Interstitial Zn in Si2ON2 [Cmc21] was studied in DFT-r2SCAN, where its shortest Zn–O separation, defect charge 0 equals 2.53 Å and its shortest Zn–O separation, defect charge -2 equals 2.49 Å.

Within DD-RSH-CAM, the point defect Zn_i in beta-gallium(III) oxide [C2/m, monoclinic] is found to have a shortest Zn–O separation, defect charge +2 of 1.83 Å.

The point defect Zn_Mg in magnesia was studied in DD-RSH-CAM, where its shortest Zn–O separation, defect charge +1 equals 1.99 Å, its Δr(Zn) from the lattice site, q = +1 equals 0.15 Å, its shortest Zn–O separation, defect charge 0 equals 2.12 Å and its Δr(Zn) from the lattice site, q = 0 equals 0.00 Å.

Interstitial Zn in YAG (Y3Al5O12) [Ia-3d] was studied in DFT-r2SCAN, where its shortest Zn–O separation, defect charge +2 equals 1.82 Å, its shortest Zn–O separation, defect charge +1 equals 1.84 Å and its shortest Zn–O separation, defect charge 0 equals 1.95 Å.